## gaseous GaCl2(Me-amd), name: dichloro(N,N'-dimethylacetamidinato)gallium
PBE0-D3(BJ)//ωB97X-D3(BJ) results
remark: not checked against measurements
vertical ionization potential: 8.43 eV
adiabatic ionization potential: 8.07 eV
adiabatic EA with rearrangement of the anion: 0.38 eV
vertical detachment energy of the rearranged anion: 2.99 eV

## Ir (space group Fm-3m), self-supporting film (orientation (110), thickness 2.32 nm), 17 atomic layers thick, [001] transport direction, T = 300 K
PBEsol on rescaled r²SCAN geometries results
remark: not checked against measurements
ballistic conductance per width G/W at -0.2 eV relative to the Fermi level: 35.2 G₀/nm
ballistic conductance per width G/W at -0.1 eV relative to the Fermi level: 36.1 G₀/nm
ballistic conductance per width G/W at +0.1 eV relative to the Fermi level: 40.1 G₀/nm
ballistic conductance per width G/W at +0.2 eV relative to the Fermi level: 41.0 G₀/nm

## gaseous SiH2(SMe2), name: (dimethyl sulfide)dihydridosilicon
ωB97M-V//ωB97X-D3(BJ) results
remark: not checked against measurements
vertical ionization potential: 7.63 eV
adiabatic ionization potential: 7.03 eV
adiabatic EA with the anion optimized to a complex of weakly interacting fragments: 0.17 eV
VDE of the anionic complex of weakly interacting fragments: 1.26 eV

## the reaction Ru(C6H6)(chd)* → Ru(cyclo[CH2CHCHCHCHCH])(C6H6)* + H* on Ru(0001) precovered with 10.1 H per nm², 1.59 nm² cell, chd: 1,3-cyclohexadiene
harmonic transition-state theory on RPBE//rev-vdW-DF2 results
remark: the search may have missed a lower arrangement of the layer; any barrier to entering the layer is left out; may be too fast, as any rise to the separated fragments isn't counted
common logarithm of the reaction probability per surface collision from the gas phase at 300 °C, layer blocking not included: -16.0

## m-ZrO2 (110) slab in vacuum (P21/c, 8 cation layers), after adsorption of 1 H2O per 39 Å² on each of the two surfaces
r²SCAN+rVV10 results
remark: this method missed its lab check
specific surface energy (mean of both faces, relative to the crystal and free H2O at 0 K): 0.91 J m-2
ΔE_ads per H2O vs. the bare slab (exothermic if negative): -1.925 eV

## amorphous In-Ga-Zn oxide (In:Ga:Zn = 1:2:1), O atom (bonded to 1 Ga and 2 Zn; 3.86 Å from the defect) at interstitial H (charge +1; as a hydroxyl; nearest metals Zn at 2.3 Å, Ga at 2.5 Å, In at 2.7 Å, Zn at 2.8 Å and Ga at 3.0 Å)
LAK on r²SCAN geometries results
remark: such values missed their lab check; a learned potential made the glass; includes a lasting rearrangement of the glass
electric quadrupole coupling constant C_Q of the O-17 nucleus: 5.19 MHz

## α-cristobalite SiO2(101) surface with 4.9 single silanol groups per nm², band of the Si-O stretch of O bonded to Mo and Si (mixed with the Mo-O stretch of O bonded to Mo and Si; motion of the slab's own bonds; one mode per cell) at the reacting site after the step O-H* + MoOCl4 → O-MoOCl3* + HCl, 1.6 nm² surface cell
rev-vdW-DF2 results
remark: not checked against measurements; the product may have lower forms
absolute IR intensity A per cell (E-field perpendicular to the surface): 470 km/mol

## Ni2Al3 (space group P-3m1), (02-21) surface, outer planes as cut: Al2/Al/Ni/Ni at depths of 0.0/0.1/0.8/0.9 Å, axes: 4.0 × 4.0 × 4.9 Å
r²SCAN+rVV10//rev-vdW-DF2 results
remark: not checked against measurements
specific surface energy (at mid-range chemical potentials): 2.13 J m-2

## free-standing h-BN monolayer with an H adatom
rev-vdW-DF2 results
remark: not checked against measurements
zero-charge defect formation energy, H2 gas reservoir: 2.36 eV

## single gas-phase pair of neutral Lu and Tl atoms, energy: CM frame, scattering: classical, potential: repulsive part, state: lowest found
scalar-relativistic LDA results
remark: not checked against measurements
σm at 100 eV: 5.72 Å²
σm at 300 eV: 3.73 Å²
σm at 1000 eV: 2.21 Å²
σm at 3000 eV: 1.30 Å²

## interstitial F at the coincidence interface of tetragonal MoSi2(110) with Ti(0001), areal solute density 1/0.71 nm⁻², commensurate 4:9 surface cells, θ = 0.1°, ε(Ti) = 2.8%, 2.5%
RPBE results
remark: the same calculation in r2SCAN missed its lab check; an idealized interface, with no sites tried inside the Ti; the conductor would break within itself first
change in ideal work of separation per segregant atom, Rice-Wang thermodynamic model, segregant on the MoSi2 fracture surface (negative if embrittling): -0.76 eV

## cyclo[CH2CH2CH2CH2CH2](a) → cyclo[CH2CH2CH2CH2CH](a) + H(a) step on a NbSi2(10-12) slab with Si termination
optB88-vdW//rev-vdW-DF2 results
remark: the same calculation in rev-vdW-DF2 missed its lab check
intrinsic activation energy of the surface step, from the adsorbed reactant: 1.34 eV
energy of the activated complex relative to the reactant in the gas phase: 0.81 eV

## Ti substituting for one Al atom in the outermost atomic layer of Al-terminated Al3Ti(110)
r²SCAN+rVV10 on rescaled rev-vdW-DF2 geometries results
remark: the same calculation in rev-vdW-DF2 missed its lab check on pure metals
formation energy of substitutional Ti on the Al site (referenced to the elemental solids): 1.22 eV
energy change on moving the impurity to this site from an equivalent site 5.4 Å below the surface: 0.38 eV

## Mo(NH2)I on β-Mo2N(001) with both Mo and N atoms in the terminating layer
rev-vdW-DF2 results
remark: this method missed its lab check; the program warned about an electronic state
formation energy (reference phases: Mo(s), HI(g), NH3(g), H2(g)): -2.30 eV

## the aqueous cleavage of the Sn-O bond of Sn(OH)3-OIn(OH)2(H2O) (a cluster model of an oxide of In, Ga, Zn or Sn, such as IGZO or ITO) by HF with H3O⁺, 3 further explicit waters, etchant at 1 mol/L, its parts already together, a path on which the metal first binds the new group
ωB97M-V/SMD//B3LYP-D4 results
remark: this method missed its lab check; the metal has fewer neighbors than in many solids, so may react far more easily than its film; the metal may hold too few waters; ωB97M-V's barriers on metals are below measured ones; forms with a further bridge, which can be much lower, were left out
ΔG‡ at 25 °C (maximum rise in G from the reactants or any prior minimum): 54.2 kJ/mol
log10 of the per-bond transition state theory rate in s⁻¹ at 25 °C with 1 M preformed etchant complex: 3.3

## pristine W(110), reaction MoOCl4 → MoOCl3* + Cl* at a full inhibitor layer of butanal (bound by butanal → C4H7O* + ½ H2; 4.0 per nm²), supercell area 1.48 nm², p_gas = 10 Pa
transition-state theory on optB88-vdW//r²SCAN+rVV10 results
remark: not checked against measurements; a product has no bond to the surface, and might desorb; from a constrained structure, not a true saddle; the adsorbed precursor is ionized, so this holds only at about one per cell; the inhibitors move aside, over an unknown barrier; the product can fall back, so it assumes a further step that takes 1 s; the top may be a constrained point on the way into the layer; with estimated vibrations
log10(r_net / s⁻¹) per site at 250 °C, competing reactions neglected: 0.9
log10(r_net / s⁻¹) per site at 400 °C, competing reactions neglected: -2.4
log10(r_net / s⁻¹) per site at 550 °C, competing reactions neglected: -4.5